Simulation summary

Crystal	System	Theory	Remark	Result
bare Cu(111)	O atom (in C3NiO3; bonded to C; one of 3 alike) of the adsorbed product of the step Ni(CO)4 → Ni(CO)3* + CO*, coverage 1.14 per nm²	RPBE ΔSCF on r²SCAN+rVV10 geometries	its lab check passed, but had no case like this; the product may have lower forms	core-level O 1s binding energy (from the Fermi level, calibrated to one measured line) 532.38 eV
α-cristobalite SiO2(101) surface with 4.9 single silanol groups per nm²	surface O atom (bonded to Si, and to Al of the adsorbate; 0.4 Å below the adsorbate-free surface's top heavy atom) beside the adsorbed product of the step O-AlH2(NMe3)* + O3 → O-AlH(NMe3)(OOOH)* (earlier: AlH3(NMe3) binds at O-H and loses H as H2), 0.61 nm⁻² coverage	HSE06 ΔSCF on r²SCAN+rVV10 geometries	its lab check passed, but had no case like this; the product may have lower forms	core-level O 1s binding energy (from the vacuum level of the adsorbate-free surface, calibrated to one measured line) 537.07 eV; core-level O 1s binding-energy shift (relative to the substrate's own line) -0.88 eV
clean (110) surface of In0.5Ga0.5As	O atom (bonded to C, and to Ga of the surface; accepting an H bond from O) of intact adsorbed acetylacetone (enol), 0.69 nm⁻² coverage	PBEsol ΔSCF on r²SCAN+rVV10 geometries	its lab check passed, but had no case like this; the alloy is an ordered stand-in; less sure, as electrons probably drifted into a level that the hole pulls down	core-level O 1s binding energy (from the vacuum level of the adsorbate-free surface, calibrated to one measured line) 537.41 eV
OH-terminated β-Ga2O3(010) with 5.8 terminal and 5.8 bridging hydroxyls per nm²	surface O atom (bonded to 2 Ga, and to Ga of the adsorbate; 1.8 Å below the adsorbate-free surface's top heavy atom) beside the adsorbed product of the step O-GaEt2* + H2O → O-GaEt(OH)* + C2H6 (earlier: GaEt3 binds at O-H and loses Et as C2H6), 0.73 nm⁻² coverage	HSE06 ΔSCF on r²SCAN+rVV10 geometries	its lab check passed, but had no case like this; the product may have lower forms	core-level O 1s binding energy (from the vacuum level of the adsorbate-free surface, calibrated to one measured line) 536.06 eV; core-level O 1s binding-energy shift (relative to the substrate's own line) 0.30 eV
Br-covered Si(100)-p(2×1) with all dimers doubly occupied (one Br per dimer Si)	O atom (in Cl2MoO2; bonded to Mo, and to Si of the surface) of reacted MoO2Cl2 (turned into BrCl2MoO2 (with Br from the slab, on Si)), 0.85 nm⁻² coverage	HSE06 ΔSCF on r²SCAN+rVV10 geometries	its lab check passed, but had no case like this; other products may be lower; less sure, as electrons probably drifted into a level that the hole pulls down	core-level O 1s binding energy (from the vacuum level of the adsorbate-free surface, calibrated to one measured line) 536.38 eV
hydroxyl-covered hexagonal La2O3(0001) bearing 10.0 OH groups per square nanometer	surface O atom (bonded to 2 H and 2 La; donating 2 H bonds to O; 0.3 Å above the adsorbate-free surface's top heavy atom) beside reacted HBr (split into Br (on La) and H (on O)), 0.83 nm⁻² coverage	HSE06 ΔSCF on r²SCAN+rVV10 geometries	its lab check passed, but had no case like this; one of several forms of this termination; the surface is metastable, as it has a lower form; other products may be lower; a little less sure, as it converged slowly	core-level O 1s binding energy (from the vacuum level of the adsorbate-free surface, calibrated to one measured line) 536.19 eV
amorphous Al2O3 surface at a coverage of 7.2 OH per nm²	O atom (in a molecule with no bond to the surface; bonded to C; one of 6 alike) of intact adsorbed W(CO)6, 0.90 nm⁻² coverage	HSE06 ΔSCF on r²SCAN+rVV10 geometries	its lab check passed, but had no case like this; one small patch, and a learned potential made the glass; the surface is metastable, as it has a lower form; a bond of the surface opens	core-level O 1s binding energy (from the vacuum level of the adsorbate-free surface, calibrated to one measured line) 538.93 eV; core-level O 1s binding-energy shift (relative to the substrate's own line) 2.93 eV
hydroxylated wurtzite ZnO(10-10) with 3.0 terminal OH, 3.0 bridging OH and 3.0 H2O per nm²	O atom (in CHO2; bonded to C; accepting 2 H bonds from O) of reacted HCOOH (split into CHO2 (on Zn) and H (on O)), 0.75 nm⁻² coverage	PBEsol ΔSCF on r²SCAN+rVV10 geometries	other products may be lower	core-level O 1s binding energy (from the vacuum level of the adsorbate-free surface, calibrated to one measured line) 536.62 eV; core-level O 1s binding-energy shift (relative to the substrate's own line) 1.58 eV
bare bixbyite In2O3(111)	surface O atom (bonded to H and 3 In; 0.1 Å above the adsorbate-free surface's top heavy atom) beside reacted HBr (split into Br (on In) and H (on O)), coverage 0.56 per nm²	PBEsol ΔSCF on r²SCAN+rVV10 geometries	its lab check passed, but had no case like this; other products may be lower	core-level O 1s binding energy (from the vacuum level of the adsorbate-free surface, calibrated to one measured line) 537.06 eV; core-level O 1s binding-energy shift (relative to the substrate's own line) 1.96 eV
pristine aluminum (111) substrate	O atom (in CO; bonded to C; O-C 1.21 Å) of the adsorbed product of the step Co(C5H5)(CO)* → Co(C5H5)* + CO* (earlier: CoCp(CO)2 dissociates at its bond to CO), 0.91 nm⁻² coverage	r²SCAN ΔSCF on r²SCAN+rVV10 geometries	its lab check passed, but had no case like this; the product may have lower forms	core-level O 1s binding energy (from the Fermi level, calibrated to one measured line) 530.17 eV
hydroxylated m-HfO2(001) at a bridging OH coverage of 7.6 nm⁻²	surface O atom (bonded to 2 Hf, and to B of the adsorbate; 0.2 Å below the adsorbate-free surface's top heavy atom) beside reacted B2H6 (rearranged), 0.95 nm⁻² coverage	r²SCAN ΔSCF on r²SCAN+rVV10 geometries	its lab check passed, but had no case like this; other products may be lower	core-level O 1s binding energy (from the vacuum level of the adsorbate-free surface, calibrated to one measured line) 536.13 eV; core-level O 1s binding-energy shift (relative to the substrate's own line) 0.83 eV; initial-state part of the O 1s shift (relative to the substrate's own line) 0.22 eV; final-state (screening) part of the O 1s shift (relative to the substrate's own line) 0.61 eV
bare anatase TiO2(101)	O atom (bonded to 2 H, and to Ti of the surface; donating 2 H bonds to O) of intact adsorbed H2O, coverage 0.86 per nm²	PBEsol ΔSCF on r²SCAN+rVV10 geometries	-	core-level O 1s binding energy (from the vacuum level of the adsorbate-free surface, calibrated to one measured line) 539.23 eV; core-level O 1s binding-energy shift (relative to the substrate's own line) 3.56 eV
Y2O3(111) (bixbyite, fluorinated, bridging F at 3.1 nm⁻²)	O atom (in C5H7O2; bonded to C, and to 2 Y of the surface) of reacted acetylacetone (enol) (split into C5H7O2 (on Y) and H (on O)), 0.52 nm⁻² coverage	PBEsol ΔSCF on r²SCAN+rVV10 geometries	its lab check passed, but had no case like this; other products may be lower	core-level O 1s binding energy (from the vacuum level of the adsorbate-free surface, calibrated to one measured line) 536.57 eV; core-level O 1s binding-energy shift (relative to the substrate's own line) 2.35 eV
bare Si0.5Ge0.5(100) in the p(2×2) buckled-dimer reconstruction	O atom (bonded to 2 Si of the surface) of adsorbed atomic O, 0.82 nm⁻² coverage	HSE06 ΔSCF on r²SCAN+rVV10 geometries	one random arrangement of the alloy; a bond of the surface opens	core-level O 1s binding energy (from the vacuum level of the adsorbate-free surface, calibrated to one measured line) 536.00 eV
bare (-111) surface of monoclinic ZrO2	O atom (bonded to C, and to Zr of the surface) of intact adsorbed acetone, 0.75 nm⁻² coverage	PBEsol ΔSCF on r²SCAN+rVV10 geometries	its lab check passed, but had no case like this; a bond of the surface opens	core-level O 1s binding energy (from the vacuum level of the adsorbate-free surface, calibrated to one measured line) 535.82 eV; core-level O 1s binding-energy shift (relative to the substrate's own line) 0.48 eV
amorphous HfO2 between Ti3AlC(001) electrodes	added O atom (bonded to 1 Al at 1.84 Å and 4 Ti at 2.03 to 2.08 Å; 4.0 Å into the electrode from the electrode's outer plane) at interstitial O (4.0 Å into the electrode from the electrode's outer plane) in a stack	r²SCAN ΔSCF	atoms' shifts narrowly missed their lab check; one small model of the interface; the stack's own moments are left out	core-level O 1s binding energy (from the Fermi level, calibrated to one measured line) 531.62 eV
clean (100) surface of TiN	O atom (bonded to C and Si) of intact adsorbed Si(OEt)4, 0.86 nm⁻² coverage	PBEsol ΔSCF on r²SCAN+rVV10 geometries	its lab check passed, but had no case like this; the hole is probably overscreened in this small cell	core-level O 1s binding energy (from the Fermi level, calibrated to one measured line) 533.07 eV
pristine rhodium (111) substrate	O atom (in C3NiO3; bonded to C; O-C 1.17 Å; one of 2 alike) of the adsorbed product of the step Ni(CO)4 → Ni(CO)3* + CO*, 1.01 nm⁻² coverage	r²SCAN ΔSCF on r²SCAN+rVV10 geometries	its lab check passed, but had no case like this; the product may have lower forms	core-level O 1s binding energy (from the Fermi level, calibrated to one measured line) 531.24 eV
bare zinc-blende ZnS(110)	O atom (bonded to H and C, and to Zn of the surface; donating an H bond to S) of intact adsorbed EtOH, 0.82 nm⁻² coverage	r²SCAN ΔSCF on r²SCAN+rVV10 geometries	its lab check passed, but had no case like this	core-level O 1s binding energy (from the vacuum level of the adsorbate-free surface, calibrated to one measured line) 538.68 eV
bare Pd(111)	O atom (in C5MoO5; bonded to C; O-C 1.14 Å) of reacted Mo(CO)6 (split into C5MoO5 (on Pd) and CO (on Pd)), coverage 0.95 per nm²	PBEsol ΔSCF on r²SCAN+rVV10 geometries	its lab check passed, but had no case like this; other products may be lower; a charge-transfer final state, so the main line may lie higher	core-level O 1s binding energy (from the Fermi level, calibrated to one measured line) 532.21 eV
Mo(110), with half a layer of O in threefold hollows (2×1)	O atom (in C4H10O3P; bonded to H and P; donating an H bond to O) of reacted BuPO3H2 (split into C4H10O3P (on Mo) and H (on O)), coverage 0.55 per nm²	RPBE ΔSCF on r²SCAN+rVV10 geometries	its lab check passed, but had no case like this; other products may be lower	core-level O 1s binding energy (from the Fermi level, calibrated to one measured line) 533.34 eV
amorphous SiO2 between Ru(0001) electrodes with 1.1 more O per nm²	O atom (bonded to 1 Nb at 1.80 Å and 1 Ru at 2.05 Å with an angle of 98°; bonded to the added Nb; 2.1 Å into the amorphous SiO2 from the electrode's outer plane) at Nb on Si's site (2.5 Å into the amorphous SiO2 from the electrode's outer plane) in a stack	r²SCAN ΔSCF	atoms' shifts narrowly missed their lab check; one small model of the interface; the oxide's binding energies are probably too high	core-level O 1s binding energy (from the Fermi level, calibrated to one measured line) 530.02 eV
OH-terminated AlN(0001) with H2O replacing OH on one in four of the top Al atoms	surface O atom (bonded to 2 H and Al; donating 2 H bonds to O; level with the adsorbate-free surface's top heavy atom; one of 2 alike) beside reacted SiH2Cl2 (split into ClH2Si (on O) and Cl (with no bond to the surface)), 1.00 nm⁻² coverage	PBEsol ΔSCF on r²SCAN+rVV10 geometries	its lab check passed, but had no case like this; the slab has an unscreened polarization field; the surface is metastable, as it has a lower form; the slab's own field lowers the top's lines by roughly 0.55 eV against the substrate's; other products may be lower	core-level O 1s binding energy (from the vacuum level of the adsorbate-free surface, calibrated to one measured line) 537.96 eV
o-Hf0.5Zr0.5O2 layer with a TiN(111) electrode on each side	O atom (bonded to 2 Hf at 2.06 to 2.11 Å and 1 Zr at 2.07 Å; 2.4 Å from the defect's centre; 3.6 Å into the orthorhombic Hf0.5Zr0.5O2 from the electrode's outer plane that the polarization points away from) at F on O's site (1.4 Å outside the electrode's outer plane that the polarization points away from) in a stack	LAK ΔSCF on r²SCAN geometries	atoms' shifts narrowly missed their lab check; one small model of the interface; atoms move off their sites; the stack's own moments are left out; the oxide's binding energies are probably too high	core-level O 1s binding energy (from the Fermi level, calibrated to one measured line) 531.15 eV
OH-terminated GaN(0001) with H2O replacing OH on one in four of the top Ga atoms	surface O atom (bonded to 2 H and Ga; donating 2 H bonds to O; level with the adsorbate-free surface's top heavy atom) beside reacted hexafluoroacetylacetone (enol) (split into C5HF6O2 (with no bond to the surface) and H (on O)), 0.95 nm⁻² coverage	PBEsol ΔSCF on r²SCAN+rVV10 geometries	its lab check passed, but had no case like this; the slab has an unscreened polarization field; the surface is metastable, as it has a lower form; the slab's own field lowers the top's lines by roughly 0.2 eV against the substrate's; other products may be lower	core-level O 1s binding energy (from the vacuum level of the adsorbate-free surface, calibrated to one measured line) 537.45 eV
amorphous InGaZnO4 surface at a coverage of 6.9 OH per nm²	O atom (in C8H20N2OTa; bonded to H and Ta, and to Ga of the surface) of the adsorbed product of the step O-Ta(NtBu)(NEt2)2* + H2O → O-Ta(NtBu)(NEt2)(OH)* + HNEt2 (earlier: Ta(NtBu)(NEt2)3 binds at O-H and loses NEt2 as HNEt2), 0.86 nm⁻² coverage	PBEsol ΔSCF on r²SCAN+rVV10 geometries	its lab check passed, but had no case like this; one small patch, and a learned potential made the glass; the surface is metastable, as it has a lower form; the product may have lower forms	core-level O 1s binding energy (from the vacuum level of the adsorbate-free surface, calibrated to one measured line) 536.85 eV; core-level O 1s binding-energy shift (relative to the substrate's own line) 2.21 eV
pristine iridium (111) substrate	O atom (in CO; bonded to C) of reacted Co(CO)3(NO) (split into C2CoNO3 (on Ir) and CO (on Ir)), 0.98 nm⁻² coverage	PBEsol ΔSCF on r²SCAN+rVV10 geometries	its lab check passed, but had no case like this; other products may be lower	core-level O 1s binding energy (from the Fermi level, calibrated to one measured line) 532.12 eV
bare Ru(0001)	O atom (in CO; bonded to C) of the adsorbed product of the step W(CO)6 → W(CO)5* + CO*, coverage 0.99 per nm²	RPBE ΔSCF on r²SCAN+rVV10 geometries	its lab check passed, but had no case like this; the product may have lower forms	core-level O 1s binding energy (from the Fermi level, calibrated to one measured line) 531.69 eV
pristine tantalum (110) substrate	O atom (in C5MoO5; bonded to C, and to 3 Ta of the surface; one of 3 alike) of the adsorbed product of the step Mo(CO)6 → Mo(CO)5* + CO*, 0.81 nm⁻² coverage	PBEsol ΔSCF on r²SCAN+rVV10 geometries	its lab check passed, but had no case like this; the product may have lower forms	core-level O 1s binding energy (from the Fermi level, calibrated to one measured line) 532.30 eV
Si-terminated bare CoSi2(111) surface (outermost trilayer Si-Co-Si)	O atom (bonded to Mo, and to Si of the surface) of intact adsorbed MoOCl4, 0.91 nm⁻² coverage	PBEsol ΔSCF on r²SCAN+rVV10 geometries	its lab check passed, but had no case like this; partly dissociated, with a bond stretched by over 18%; at best metastable, as a reacted form is lower	core-level O 1s binding energy (from the Fermi level, calibrated to one measured line) 530.20 eV
rutile SnO2(110) hydroxylated to 4.7 terminal OH and 4.7 bridging OH per nm²	surface O atom (bonded to H and Sn, and to Ti of the adsorbate; 0.1 Å above the adsorbate-free surface's top heavy atom) beside the adsorbed product of the step O-H* + TiCl4 → O-TiCl3* + HCl, 0.78 nm⁻² coverage	r²SCAN ΔSCF on r²SCAN+rVV10 geometries	its lab check passed, but had no case like this; the product may have lower forms	core-level O 1s binding energy (from the vacuum level of the adsorbate-free surface, calibrated to one measured line) 536.91 eV; core-level O 1s binding-energy shift (relative to the substrate's own line) 0.91 eV; initial-state part of the O 1s shift (relative to the substrate's own line) -0.05 eV; final-state (screening) part of the O 1s shift (relative to the substrate's own line) 0.96 eV